Relaxed structures from a DFT study of Zn on Si's site near the interface of amorphous SiO2 on amorphous InGaZnO4 (model 2)

They can include metastable forms and reference structures, such as a clean host or a free molecule. Learned potentials proposed many of the starting structures, and made any amorphous part.

A periodic cell (Ga20In20O150Si34Zn21, charge +2), relaxed in r2SCAN:
245
Lattice="11 0 0 0 11 0 0 0 26.7144" pbc="T T T"
O 1.089 7.122 0.065
In 0.022 9.082 0.063
Zn 9.025 1.079 0.229
O 7.06 1.308 0.158
O 3.533 9.044 0.207
Zn 10.669 3.412 0.541
O 7.206 3.838 0.54
O 6.679 6.907 0.719
Zn 5.935 0.066 1.006
O 7.001 9.475 1.012
Ga 2.563 10.547 1.141
O 9.825 10.567 1.132
Zn 2.623 7.568 1.198
O 9.869 7.915 1.437
Zn 2.313 2.659 1.582
Zn 10.952 6.295 1.577
O 3.963 6.333 1.719
O 4.267 0.015 1.822
O 9.514 2.383 1.786
O 0.913 4.18 1.902
O 1.48 9.219 1.867
O 9.116 5.403 1.975
O 1.654 0.927 2.162
In 8.598 9.227 2.421
Zn 10.601 0.798 2.483
In 7.918 3.47 2.604
In 5.765 6.713 2.595
O 1.428 6.809 2.871
O 3.389 3.337 2.981
In 2.873 5.315 3.22
O 6.604 2.064 3.412
O 7.505 7.679 3.471
Ga 4.573 10.241 3.501
O 6.826 5.125 3.594
Ga 1.548 8.558 3.639
O 8.971 10.914 3.597
Ga 8.655 6.081 3.725
In 0.132 3.676 3.763
O 3.492 8.772 3.752
O 6.387 10.216 3.795
Zn 4.773 2.425 3.94
O 0.166 1.683 4.219
Zn 1.944 0.88 4.275
O 9.218 4.136 4.356
O 4.479 6.291 4.407
O 3.885 0.641 4.497
Ga 7.31 0.724 4.492
O 10.005 6.907 4.61
O 0.856 10.041 4.619
O 1.574 4.695 5.051
Zn 10.086 0.081 5.183
Zn 6.915 8.681 5.153
Ga 5.798 5.164 5.27
Ga 3.713 7.754 5.444
O 4.598 3.675 5.538
O 1.771 7.798 5.516
O 8.671 1.36 5.685
O 5.051 9.042 5.96
Ga 2.799 3.663 6.089
O 6.633 6.759 6.134
O 8.362 9.609 6.088
O 6.221 0.988 6.234
O 2.343 1.852 6.206
In 0.222 6.366 6.169
In 9.068 3.314 6.387
O 7.078 4.245 6.361
In 4.342 0.074 6.511
Ga 1.096 9.49 6.457
O -0.001 0.022 6.908
O 3.937 6.727 7.018
Zn 6.159 2.739 7.23
O 9.544 5.315 7.18
O 2.696 9.919 7.242
Zn 7.893 0.426 7.339
Ga 7.74 5.83 7.311
Ga 0.906 1.544 7.379
O 10.895 3.062 7.407
Zn 5.547 7.75 7.497
O 10.887 8.364 7.469
Ga 9.059 8.857 7.59
O 2.833 4.133 7.855
O 8.003 2.321 8.118
O 1.06 6.103 8.189
Ga 2.956 5.98 8.351
O 8.2 7.427 8.357
O 4.424 0.656 8.57
Zn 0.001 4.514 8.721
Zn 3.375 2.534 8.831
O 8.37 10.151 8.78
O 1.703 1.484 9.041
O 5.379 3.097 8.956
O 7.164 5.266 9.039
O 5.408 8.785 9.027
Ga 0.656 7.845 9.245
In 3.522 9.735 9.168
O 2.562 7.775 9.539
Ga 8.577 2.705 9.822
O 4.142 5.769 9.796
Ga 8.694 6.176 9.815
Ga 5.639 4.679 9.909
O 0.481 9.604 10.036
O 9.969 1.526 10.08
Zn 9.798 10.59 10.063
O 9.457 4.388 10.164
O 10.313 7.079 10.23
In 6.999 8.933 10.317
In 5.263 1.332 10.446
Ga 0.693 2.006 10.475
O 3.704 2.693 10.794
O 1.03 3.836 10.766
O 3.482 10.627 11.047
O 7.321 2.134 11.08
Ga 3.69 7.093 11.129
O 7.867 7.12 11.175
O 6.068 10.612 11.309
O 8.695 9.744 11.525
Ga 2.717 3.953 11.624
O 5.899 4.743 11.726
In 1.557 10.13 11.737
O 5.301 7.876 11.842
Zn 10.548 4.644 11.914
O 0.897 1.121 12.052
O 2.971 5.702 12.231
In 9.637 7.965 12.255
O 2.706 8.287 12.262
In 7.559 0.368 12.503
Zn 6.918 3.391 12.658
O 10.808 6.314 12.768
In 6.679 6.407 12.777
In 4.382 9.649 12.764
Zn 1.475 7.068 13.192
O 0.304 9.048 13.289
O 2.59 3.401 13.373
O 6.128 1.862 13.465
O 8.092 4.74 13.474
O 10.346 3.483 13.585
O 9.004 0.759 13.803
O 8.172 7.565 13.822
O 2.425 10.506 13.774
In 0.94 2.092 13.863
O 5.643 10.496 14.151
In 3.447 5.05 14.27
O 5.262 6.201 14.39
Si 1.129 9.858 14.476
Si 9.166 4.11 14.552
Si 5.591 1.009 14.754
O 0.157 0.076 14.969
Si 9.512 0.01 15.116
O 2.16 6.508 15.058
O 4.121 1.498 15.233
Si 8.166 8.117 15.349
O 8.92 9.531 15.272
O 8.282 3.038 15.383
O 4.024 8.229 15.589
O 1.623 2.496 15.695
O 9.829 5.045 15.714
Si 5.287 7.214 15.697
O 1.438 8.92 15.74
O 6.599 8.114 15.784
O 6.588 1.178 16.027
Si 2.519 7.767 16.049
Si 3.136 2.39 16.141
O 3.863 3.955 16.141
O 9.18 0.812 16.464
Si 7.978 1.886 16.473
O 8.916 7.287 16.491
O 5.056 6.199 16.935
Si 9.375 5.852 17.059
Si 4.613 4.726 17.427
O 2.539 7.513 17.623
O 3.109 1.915 17.666
O 8.156 5.111 17.821
O 5.875 3.873 17.873
O 7.98 2.465 17.973
O 10.521 6.113 18.164
O 0.71 0.735 18.432
Si 7.377 3.864 18.488
O 3.562 4.814 18.621
Si 1.98 1.727 18.806
Si 2.543 7.892 19.203
O 1.352 3.138 19.278
O 9.845 9.726 19.284
O 2.953 9.425 19.483
Si 10.823 0.009 19.598
Si 10.821 6.502 19.72
O 1.092 7.491 19.762
O 2.868 1.046 19.979
O 3.609 7.005 20.012
O 7.389 3.908 20.096
Si 3.741 5.411 20.131
O 9.875 1.08 20.386
O 9.654 7.372 20.448
O 0.085 5.107 20.521
Si 9.261 8.934 20.622
Si 2.533 10.575 20.556
Si 1.216 3.95 20.672
O 5.209 5.165 20.67
O 0.934 10.488 20.672
O 2.615 4.696 21.03
O 7.669 8.98 20.991
Si 6.497 4.486 21.322
Si 9.352 0.526 21.827
O 0.939 2.841 21.818
O 9.791 9.915 21.865
O 7.732 0.459 21.953
O 3.18 10.455 22.006
O 7.313 5.613 22.12
O 5.976 3.312 22.295
Si 7.207 9.927 22.254
O 5.618 9.771 22.375
O 9.996 1.458 22.977
Si 4.405 10.61 23.022
Si 0.41 2.222 23.2
O 4.956 1.103 23.254
O 9.42 4.808 23.432
Si 8.183 5.877 23.444
O 8.92 7.328 23.412
Si 5.382 2.608 23.596
O 7.812 9.611 23.74
O 1.353 1.166 24.024
O 4.02 3.277 24.22
O 0.392 3.431 24.271
O 0.595 6.068 24.285
Si 8.907 8.616 24.394
Si 10.622 4.819 24.501
O 3.898 10.051 24.455
O 6.527 2.724 24.764
O 7.352 5.651 24.796
O 3.482 7.415 24.868
O 10.277 9.274 24.873
Zn 2.096 6.298 25.303
Si 4.105 8.77 25.418
Si 1.204 1.163 25.642
O 5.72 8.666 25.569
Si 3.521 3.357 25.755
O 8.257 8.058 25.83
O 2.828 4.717 26.143
O 10.068 4.817 26.062
O 10.785 1.724 26.212
O 2.415 2.168 26.257
O 1.51 10.711 26.292
Si 6.395 2.736 26.374
Si 6.859 8.299 26.607
O 4.797 2.87 26.705
In 8.19 5.635 26.669

A periodic cell (Ga20In20O150Si34Zn21, charge +3, net moment 1 μB), relaxed in r2SCAN:
245
Lattice="11 0 0 0 11 0 0 0 26.7144" pbc="T T T"
O 4.826 2.768 0.012
In 0.016 9.04 0.035
O 7.085 1.249 0.148
O 1.06 7.081 0.097
Zn 9.047 1.002 0.211
O 3.552 9.049 0.173
Zn 10.649 3.362 0.536
O 7.216 3.792 0.557
O 6.676 6.85 0.708
Zn 5.876 0.057 0.937
O 6.884 9.424 0.962
O 9.796 10.461 1.137
Ga 2.534 10.552 1.122
Zn 2.652 7.588 1.203
Zn 2.286 2.661 1.589
Zn 0.018 6.21 1.608
O 9.853 7.944 1.612
O 3.96 6.336 1.731
O 9.482 2.343 1.756
O 1.483 9.162 1.826
O 4.241 10.975 1.799
O 0.87 4.157 1.894
O 9.142 5.549 1.933
O 1.634 0.902 2.137
In 8.426 9.303 2.443
Zn 10.59 0.787 2.472
In 7.92 3.433 2.629
In 5.767 6.7 2.59
O 1.409 6.781 2.916
O 3.341 3.33 3.017
In 2.897 5.325 3.244
O 6.584 2.06 3.425
O 7.474 7.681 3.484
Ga 4.569 10.214 3.486
O 6.855 5.12 3.586
Ga 1.52 8.53 3.645
O 8.925 10.956 3.612
Ga 8.661 6.104 3.726
O 3.464 8.761 3.742
In 0.18 3.663 3.798
O 6.392 10.195 3.75
Zn 4.758 2.432 3.938
Zn 1.945 0.856 4.229
O 0.188 1.681 4.253
O 9.238 4.133 4.306
O 4.507 6.293 4.417
O 3.881 0.63 4.46
Ga 7.289 0.716 4.499
O 0.837 10.023 4.595
O 9.965 6.915 4.681
O 1.592 4.697 5.082
Zn 10.101 0.11 5.152
Zn 6.904 8.669 5.184
Ga 5.827 5.166 5.28
Ga 3.707 7.762 5.442
O 1.761 7.795 5.53
O 4.625 3.677 5.555
O 8.676 1.352 5.7
O 5.038 9.052 5.948
Ga 2.823 3.653 6.104
O 8.329 9.606 6.128
O 6.22 0.977 6.209
O 2.413 1.83 6.25
In 0.227 6.359 6.194
O 6.649 6.759 6.179
In 9.091 3.305 6.375
O 7.113 4.247 6.357
In 4.305 0.111 6.49
Ga 1.093 9.483 6.451
O 10.996 0.007 6.889
O 3.921 6.728 7.01
Zn 6.156 2.743 7.203
O 9.574 5.272 7.186
O 2.689 9.925 7.235
Zn 7.873 0.397 7.337
Ga 7.778 5.823 7.33
Ga 0.932 1.509 7.37
O 10.919 3.029 7.397
Zn 5.524 7.746 7.496
O 10.905 8.369 7.511
Ga 9.076 8.864 7.604
O 2.818 4.139 7.866
O 7.997 2.303 8.1
O 1.053 6.112 8.236
Ga 2.954 5.978 8.35
O 8.331 7.385 8.398
O 4.445 0.656 8.551
Zn 0.041 4.473 8.711
Zn 3.359 2.525 8.818
O 8.352 10.133 8.806
O 5.399 3.101 8.94
O 1.704 1.43 9.045
O 5.41 8.763 9.036
O 7.162 5.288 9.051
In 3.543 9.758 9.152
Ga 0.68 7.847 9.272
O 2.575 7.807 9.541
Ga 8.556 2.693 9.804
O 4.145 5.785 9.789
Ga 5.631 4.676 9.896
Ga 8.691 6.153 9.864
O 9.96 1.54 10.081
O 0.414 9.569 10.101
Zn 9.77 10.617 10.079
O 9.44 4.377 10.165
In 6.987 8.96 10.327
In 5.261 1.361 10.42
O 10.376 7.038 10.36
Ga 0.698 1.987 10.457
O 1.02 3.825 10.734
O 3.709 2.731 10.777
O 3.478 10.659 11.029
O 7.307 2.148 11.077
Ga 3.716 7.113 11.113
O 7.895 7.156 11.196
O 6.047 10.639 11.304
Ga 2.708 3.975 11.603
O 8.659 9.797 11.557
O 5.903 4.77 11.714
In 1.571 10.147 11.726
O 5.327 7.895 11.841
Zn 10.498 4.511 11.892
O 0.875 1.122 12.05
O 2.956 5.731 12.217
O 2.739 8.322 12.239
In 9.594 8.068 12.296
In 7.513 0.405 12.53
O 10.855 6.322 12.517
Zn 6.905 3.412 12.644
In 4.399 9.684 12.739
In 6.682 6.415 12.777
Zn 1.521 7.102 13.153
O 0.321 8.971 13.313
O 2.562 3.427 13.352
O 8.113 4.74 13.448
O 6.108 1.909 13.479
O 10.372 3.521 13.607
O 8.989 0.805 13.798
O 2.399 10.512 13.761
In 0.958 2.084 13.863
O 8.225 7.51 13.851
O 5.654 10.533 14.135
In 3.434 5.052 14.266
O 5.255 6.194 14.374
Si 1.12 9.852 14.481
Si 9.163 4.128 14.561
Si 5.581 1.041 14.761
O 0.133 0.067 14.936
O 2.127 6.533 15.018
Si 9.49 0.031 15.098
O 4.104 1.504 15.234
O 8.888 9.55 15.212
O 8.299 3.056 15.397
Si 8.166 8.125 15.359
O 4.014 8.221 15.566
O 1.613 2.492 15.698
O 9.808 5.113 15.691
Si 5.279 7.21 15.681
O 6.59 8.114 15.743
O 1.44 8.943 15.758
O 6.582 1.207 16.03
Si 2.51 7.774 16.042
O 3.846 3.965 16.139
Si 3.124 2.396 16.152
O 9.169 0.809 16.46
Si 7.979 1.897 16.482
O 8.913 7.339 16.532
O 5.057 6.201 16.922
Si 9.365 5.885 17.067
Si 4.612 4.73 17.424
O 2.544 7.507 17.612
O 3.113 1.924 17.675
O 8.143 5.125 17.801
O 5.875 3.872 17.855
O 7.99 2.477 17.977
O 10.514 6.12 18.171
O 0.715 0.748 18.445
Si 7.375 3.875 18.481
O 3.572 4.824 18.624
Si 1.987 1.735 18.82
Si 2.547 7.904 19.193
O 1.365 3.153 19.28
O 9.849 9.742 19.297
O 2.952 9.438 19.474
Si 10.829 0.023 19.611
Si 10.825 6.517 19.724
O 1.095 7.506 19.748
O 2.874 1.053 19.994
O 3.614 7.021 20.003
O 7.388 3.922 20.086
Si 3.751 5.429 20.13
O 9.885 1.095 20.402
O 0.097 5.125 20.526
O 9.665 7.387 20.461
Si 9.272 8.95 20.636
Si 2.536 10.578 20.563
Si 1.229 3.968 20.67
O 5.22 5.194 20.671
O 0.938 10.495 20.684
O 2.627 4.714 21.034
O 7.68 8.995 21
Si 6.514 4.521 21.313
Si 9.363 0.545 21.844
O 0.953 2.858 21.817
O 9.795 9.931 21.886
O 7.744 0.476 21.98
O 3.178 10.446 22.019
O 7.358 5.647 22.083
O 6.005 3.374 22.323
Si 7.215 9.941 22.259
O 5.625 9.798 22.359
O 10.006 1.488 22.99
Si 4.423 10.649 23.002
O 4.953 1.154 23.188
Si 0.427 2.24 23.196
O 9.459 4.828 23.415
Si 8.204 5.883 23.424
O 8.941 7.335 23.423
Si 5.405 2.633 23.595
O 7.789 9.605 23.756
O 1.364 1.17 24.009
O 4.052 3.292 24.259
O 0.443 3.462 24.268
O 0.594 6.111 24.391
Si 8.893 8.619 24.402
Si 10.622 4.816 24.517
O 3.987 10.128 24.479
O 6.549 2.698 24.771
O 7.35 5.637 24.757
O 3.285 7.532 24.794
O 10.259 9.288 24.879
Zn 2.18 6.159 25.412
Si 4.09 8.788 25.366
O 5.677 8.48 25.494
Si 1.205 1.129 25.621
Si 3.554 3.285 25.794
O 8.258 8.051 25.849
O 10.05 4.776 26.062
O 10.783 1.684 26.194
O 2.424 2.113 26.255
O 2.877 4.633 26.265
O 1.5 10.669 26.263
Si 6.424 2.68 26.379
In 8.157 5.576 26.626
Si 6.819 8.228 26.57

A periodic cell (Ga20In20O150Si34Zn21, net moment 2 μB), relaxed in r2SCAN:
245
Lattice="11 0 0 0 11 0 0 0 26.7144" pbc="T T T"
O 4.742 2.738 0.005
O 6.979 1.19 0.173
O 0.77 7.003 0.164
Zn 8.949 1.03 0.253
Zn 10.638 3.37 0.593
O 7.142 3.738 0.613
Zn 5.594 10.927 0.664
O 6.7 6.813 0.765
Zn 2.61 7.465 1.031
O 6.776 9.39 0.994
O 9.771 10.487 1.097
Ga 2.617 10.666 1.058
O 9.794 8.106 1.606
Zn 2.253 2.648 1.665
O 3.939 6.338 1.745
O 1.752 9.122 1.669
O 9.439 2.334 1.764
Zn 10.842 6.345 1.79
O 0.858 4.133 1.948
O 4.221 0.129 1.989
O 9.086 5.493 1.989
O 1.573 0.891 2.097
Zn 10.547 0.77 2.503
In 8.319 9.36 2.476
In 5.718 6.715 2.643
In 7.893 3.411 2.692
O 1.372 6.811 2.92
O 3.361 3.359 3.015
In 2.852 5.34 3.259
O 6.564 2.079 3.52
O 7.429 7.677 3.507
Ga 1.671 8.569 3.545
Ga 4.61 10.262 3.546
O 6.813 5.111 3.624
O 8.928 10.975 3.586
Ga 8.577 6.081 3.78
O 3.578 8.74 3.767
In 0.152 3.658 3.853
O 6.423 10.199 3.851
Zn 4.723 2.41 3.974
Zn 1.948 0.813 4.215
O 0.212 1.672 4.254
O 9.206 4.11 4.35
O 4.467 6.268 4.447
O 0.95 10.004 4.517
O 3.866 0.631 4.56
Ga 7.316 0.737 4.56
O 9.933 6.864 4.667
O 1.577 4.697 5.107
Zn 10.082 0.134 5.177
Zn 6.896 8.675 5.227
Ga 5.78 5.141 5.317
O 1.794 7.782 5.522
Ga 3.725 7.753 5.488
O 4.585 3.671 5.579
O 8.659 1.401 5.715
O 5.046 9.039 6.02
O 8.348 9.62 6.111
Ga 2.801 3.65 6.154
In 0.228 6.382 6.175
O 6.628 6.742 6.168
O 6.208 0.967 6.297
O 2.403 1.839 6.314
In 9.07 3.299 6.429
O 7.077 4.238 6.398
Ga 1.12 9.475 6.393
In 4.309 0.102 6.556
O 0.042 10.978 6.875
O 3.951 6.705 7.049
O 9.557 5.295 7.212
Zn 6.182 2.719 7.283
Ga 7.749 5.819 7.332
O 2.692 9.888 7.257
Zn 7.902 0.435 7.358
Ga 0.92 1.494 7.405
O 10.923 3.033 7.42
Zn 5.548 7.737 7.54
O 10.899 8.354 7.457
Ga 9.079 8.861 7.58
O 2.821 4.137 7.916
O 8.058 2.319 8.16
O 1.064 6.112 8.209
Ga 2.962 5.972 8.38
O 8.221 7.431 8.359
O 4.414 0.636 8.611
Zn 0.017 4.504 8.701
O 8.397 10.141 8.801
Zn 3.34 2.51 8.862
O 5.409 3.082 9.008
O 1.669 1.425 9.091
O 7.184 5.279 9.073
O 5.408 8.754 9.082
Ga 0.664 7.845 9.236
In 3.524 9.732 9.18
O 2.572 7.769 9.563
Ga 8.604 2.726 9.841
O 4.172 5.778 9.814
Ga 8.722 6.194 9.817
Ga 5.654 4.666 9.921
O 0.507 9.597 10.049
Zn 9.839 10.59 10.053
O 9.96 1.525 10.184
O 9.485 4.406 10.183
O 10.333 7.093 10.249
In 7.044 8.963 10.299
In 5.278 1.361 10.439
Ga 0.697 2.001 10.513
O 3.682 2.65 10.842
O 1.039 3.826 10.816
O 7.354 2.169 11.116
Ga 3.703 7.106 11.129
O 3.494 10.61 11.069
O 7.886 7.138 11.184
O 6.101 10.638 11.307
O 8.733 9.749 11.537
Ga 2.737 3.934 11.644
O 5.901 4.756 11.755
In 1.573 10.129 11.753
Zn 10.579 4.689 11.918
O 5.307 7.877 11.87
O 0.911 1.115 12.097
O 2.976 5.706 12.22
In 9.664 7.958 12.256
O 2.713 8.283 12.288
In 7.633 0.408 12.446
Zn 6.92 3.406 12.675
In 6.694 6.429 12.772
In 4.405 9.654 12.752
O 10.781 6.31 12.864
Zn 1.465 7.066 13.171
O 0.309 9.075 13.311
O 2.597 3.44 13.416
O 6.192 1.843 13.478
O 10.326 3.466 13.595
O 8.067 4.744 13.553
O 8.175 7.584 13.841
O 2.445 10.508 13.807
O 8.981 0.691 13.872
In 0.949 2.121 13.876
In 3.48 5.109 14.233
O 5.615 10.479 14.181
O 5.289 6.249 14.406
Si 1.145 9.869 14.495
Si 9.17 4.092 14.579
Si 5.611 0.996 14.742
O 0.178 0.083 15.016
O 2.181 6.519 15.072
O 4.146 1.545 15.182
Si 9.537 10.962 15.165
O 8.308 3.011 15.433
Si 8.178 8.095 15.375
O 9.029 9.456 15.375
O 4.033 8.259 15.615
O 1.639 2.526 15.709
Si 5.309 7.264 15.706
O 9.859 4.997 15.758
O 6.607 8.183 15.797
O 1.443 8.927 15.767
O 6.58 1.153 16.044
Si 3.175 2.454 16.077
O 3.926 4.006 16.1
Si 2.531 7.777 16.051
O 9.172 0.761 16.511
Si 7.976 1.841 16.491
O 8.815 7.183 16.528
O 5.107 6.243 16.951
Si 9.415 5.806 17.094
Si 4.671 4.755 17.397
O 3.18 2.005 17.611
O 2.567 7.506 17.628
O 5.946 3.922 17.845
O 7.957 2.388 18.005
O 8.31 5.017 17.979
O 10.61 6.178 18.123
O 0.74 0.799 18.309
Si 7.411 3.8 18.536
O 3.618 4.806 18.596
Si 2.006 1.793 18.692
O 1.358 3.179 19.213
Si 2.631 7.88 19.201
O 9.905 9.764 19.172
Si 10.865 0.062 19.473
O 3.039 9.418 19.465
Si 10.891 6.517 19.691
O 2.896 1.088 19.84
O 1.203 7.449 19.804
O 3.728 6.994 19.98
O 7.341 3.766 20.144
Si 3.773 5.391 20.108
O 9.933 1.124 20.29
O 9.743 7.421 20.397
Si 2.571 10.633 20.44
O 0.064 5.102 20.482
Si 9.347 8.983 20.524
O 0.976 10.512 20.527
Si 1.213 3.961 20.623
O 5.179 5.034 20.731
O 7.753 9.018 20.835
O 2.586 4.748 20.98
Si 6.446 4.312 21.382
Si 9.411 0.573 21.737
O 7.795 0.492 21.843
O 0.984 2.841 21.765
O 9.851 9.964 21.774
O 3.19 10.665 21.896
O 5.653 9.881 21.967
Si 7.245 9.959 22.079
O 7.242 5.438 22.192
O 5.904 3.1 22.31
Si 4.457 10.498 22.844
O 10.011 1.528 22.888
Si 0.432 2.269 23.167
O 9.417 4.805 23.437
O 8.787 7.29 23.389
O 5.02 0.87 23.497
Si 8.129 5.803 23.487
O 7.718 9.581 23.597
Si 5.365 2.44 23.671
O 3.938 9.438 23.918
O 1.308 1.18 24.008
O 3.975 3.103 24.226
O 0.455 3.508 24.203
Si 8.789 8.6 24.349
O 0.52 6.149 24.422
Si 10.596 4.832 24.529
O 6.505 2.687 24.815
O 7.314 5.599 24.843
O 10.174 9.25 24.798
Zn 2.077 6.191 25.432
Si 4.093 8.949 25.427
Si 1.104 1.142 25.627
O 5.596 8.359 25.562
Si 3.482 3.25 25.768
O 3.03 7.823 25.816
O 8.17 8.107 25.809
O 2.908 4.664 26.13
O 9.992 4.698 26.053
O 10.678 1.721 26.15
O 1.383 10.678 26.246
O 2.317 2.134 26.266
Si 6.35 2.632 26.434
O 4 10.219 26.429
Si 6.776 8.184 26.614
In 8.135 5.495 26.702
In 10.964 9.064 26.703

A periodic cell (Ga20In20O150Si34Zn21, charge +1, net moment 1 μB), relaxed in r2SCAN:
245
Lattice="11 0 0 0 11 0 0 0 26.7144" pbc="T T T"
O 4.702 2.759 0.011
In 8.223 5.464 0.015
O 6.905 1.188 0.179
O 10.416 7.423 0.222
Zn 8.876 1.03 0.293
O 0.469 6.672 0.512
Zn 10.599 3.361 0.624
O 7.131 3.736 0.611
Zn 5.468 10.966 0.555
O 6.923 6.88 0.823
Zn 2.655 7.459 1.04
O 6.53 9.366 1.033
O 9.55 10.327 1.073
Ga 2.544 10.632 1.057
Zn 2.222 2.611 1.712
O 4.056 6.359 1.711
O 1.73 9.086 1.661
O 9.41 2.282 1.765
O 4.153 0.147 1.951
O 9.064 5.388 2.036
O 1.497 0.863 2.086
O 0.79 4.04 2.084
Zn 10.949 5.933 2.378
Zn 10.508 0.775 2.549
In 8.067 9.57 2.472
In 5.808 6.777 2.632
In 7.922 3.428 2.692
O 1.6 6.8 2.873
O 3.403 3.354 2.969
In 3.023 5.331 3.287
O 7.569 7.746 3.488
Ga 1.749 8.566 3.541
Ga 4.615 10.318 3.51
O 8.927 0.04 3.602
O 6.581 2.127 3.564
O 6.845 5.166 3.669
Ga 8.578 6.05 3.79
O 3.632 8.784 3.783
O 6.431 10.267 3.856
Zn 4.734 2.439 3.995
In 0.195 3.568 4.056
Zn 1.952 0.743 4.212
O 0.237 1.587 4.345
O 10.236 6.603 4.324
O 9.206 4.021 4.401
O 4.548 6.341 4.447
O 0.965 9.96 4.521
O 3.873 0.659 4.557
Ga 7.324 0.821 4.638
O 1.641 4.697 5.148
Zn 10.043 0.037 5.247
Zn 6.944 8.711 5.262
Ga 5.81 5.192 5.355
O 1.848 7.771 5.522
Ga 3.78 7.797 5.512
O 4.587 3.736 5.551
O 8.69 1.387 5.807
O 5.111 9.078 6.035
O 8.507 9.553 6.037
Ga 2.847 3.671 6.223
In 0.292 6.373 6.168
O 6.699 6.794 6.158
O 6.226 1.002 6.335
O 2.475 1.855 6.389
O 7.072 4.273 6.444
Ga 1.163 9.469 6.408
In 9.081 3.325 6.487
In 4.314 0.148 6.577
O 0.099 10.972 6.902
O 4.021 6.707 7.049
O 9.58 5.374 7.081
Zn 6.206 2.757 7.347
O 2.751 9.862 7.253
Ga 0.945 1.506 7.423
O 10.973 3.076 7.425
Ga 7.786 5.859 7.354
O 10.936 8.337 7.439
Zn 7.929 0.507 7.454
Zn 5.598 7.771 7.558
Ga 9.121 8.878 7.602
O 2.855 4.172 7.977
O 8.078 2.382 8.209
O 1.103 6.121 8.223
Ga 3.013 6.026 8.407
O 8.255 7.454 8.384
O 4.438 0.657 8.638
Zn 0.198 4.464 8.805
O 8.423 10.169 8.782
Zn 3.358 2.518 8.902
O 1.685 1.44 9.112
O 5.422 3.107 9.056
O 7.233 5.292 9.087
O 5.441 8.786 9.094
Ga 0.692 7.855 9.25
In 3.553 9.752 9.205
O 2.603 7.781 9.567
O 4.232 5.829 9.829
Ga 8.762 6.21 9.848
Ga 8.636 2.758 9.899
Ga 5.696 4.699 9.948
O 0.53 9.616 10.047
Zn 9.849 10.596 10.078
O 9.984 1.534 10.184
O 9.534 4.428 10.194
O 10.361 7.119 10.267
In 7.029 8.953 10.373
In 5.292 1.383 10.486
Ga 0.721 1.992 10.548
O 1.059 3.84 10.796
O 3.68 2.647 10.881
O 3.503 10.616 11.096
O 7.379 2.184 11.152
Ga 3.735 7.117 11.166
O 7.908 7.133 11.215
O 6.109 10.659 11.335
O 8.736 9.757 11.544
Ga 2.75 3.947 11.673
O 5.926 4.772 11.777
In 1.581 10.133 11.774
O 5.34 7.91 11.89
Zn 10.597 4.691 11.955
O 0.921 1.122 12.133
O 3.008 5.711 12.243
In 9.677 7.968 12.289
O 2.729 8.286 12.308
In 7.632 0.414 12.49
Zn 6.928 3.418 12.713
In 6.709 6.438 12.815
In 4.401 9.669 12.799
O 10.805 6.32 12.879
Zn 1.484 7.076 13.211
O 0.316 9.088 13.324
O 2.562 3.463 13.438
O 6.186 1.86 13.502
O 10.33 3.473 13.616
O 8.08 4.763 13.568
O 2.451 10.506 13.832
O 8.994 0.714 13.895
In 0.947 2.122 13.925
O 8.18 7.615 13.861
O 5.64 10.495 14.201
In 3.468 5.109 14.283
O 5.274 6.268 14.423
Si 1.145 9.877 14.52
Si 9.174 4.107 14.601
Si 5.619 1.011 14.773
O 0.18 0.096 15.036
O 2.179 6.528 15.117
O 4.15 1.543 15.215
Si 9.538 10.988 15.198
Si 8.167 8.123 15.398
O 9.012 9.488 15.404
O 8.303 3.034 15.455
O 4.019 8.277 15.646
Si 5.295 7.28 15.728
O 1.656 2.522 15.753
O 9.86 5.019 15.769
O 6.593 8.2 15.807
O 1.426 8.931 15.79
O 6.59 1.172 16.071
Si 3.189 2.443 16.132
O 3.934 3.999 16.136
Si 2.521 7.793 16.099
O 9.185 0.8 16.539
Si 7.979 1.872 16.526
O 8.801 7.203 16.542
O 5.09 6.256 16.969
Si 9.407 5.827 17.104
Si 4.658 4.773 17.433
O 3.201 1.984 17.665
O 2.553 7.556 17.682
O 5.932 3.954 17.907
O 7.947 2.423 18.038
O 8.306 5.042 17.998
O 10.614 6.204 18.111
O 0.754 0.783 18.294
Si 7.406 3.836 18.579
O 3.578 4.832 18.606
Si 1.999 1.785 18.723
O 9.867 9.773 19.082
O 1.33 3.183 19.188
Si 2.584 7.9 19.265
Si 10.822 0.064 19.423
O 2.988 9.429 19.579
Si 10.835 6.541 19.689
O 1.143 7.472 19.844
O 2.835 1.091 19.923
O 3.672 6.994 20.036
Si 3.717 5.389 20.13
O 9.872 1.138 20.201
O 7.34 3.824 20.191
O 9.641 7.441 20.333
Si 9.229 9.003 20.404
O 10.998 5.113 20.462
O 0.875 10.522 20.54
Si 2.472 10.643 20.529
Si 1.147 3.969 20.593
O 7.613 9.086 20.623
O 5.116 5.003 20.751
O 2.518 4.744 20.983
Si 6.39 4.31 21.416
Si 9.306 0.593 21.63
O 7.683 0.562 21.669
O 0.895 2.83 21.711
O 5.464 10.048 21.719
O 9.684 9.97 21.678
Si 7.064 10.049 21.832
O 2.994 10.659 22.037
O 5.857 3.057 22.303
O 7.102 5.439 22.298
O 9.921 1.503 22.813
Si 4.378 10.5 22.822
Si 0.331 2.258 23.101
O 8.639 7.376 23.361
O 7.418 9.623 23.369
O 4.946 0.846 23.537
O 9.328 4.878 23.467
Si 8.046 5.868 23.533
Si 5.315 2.42 23.671
O 4.077 9.331 23.888
O 1.23 1.201 23.974
O 0.348 3.482 24.146
O 3.935 3.114 24.226
Si 8.534 8.766 24.178
O 0.516 6.129 24.359
Si 10.575 4.858 24.485
O 9.909 9.529 24.503
O 6.456 2.692 24.816
O 7.299 5.741 24.942
Zn 2.141 6.149 25.187
Si 3.956 8.89 25.42
Si 1.06 1.252 25.586
O 7.952 8.469 25.699
Si 3.465 3.305 25.767
O 2.716 7.903 25.782
O 5.317 8.08 25.767
O 10.011 4.642 26.032
O 2.955 4.754 26.113
O 10.616 1.702 26.164
O 1.358 10.763 26.193
O 2.246 2.237 26.258
In 10.761 9.445 26.328
Si 6.313 2.65 26.435
O 3.894 10.203 26.371
Si 6.663 8.183 26.61
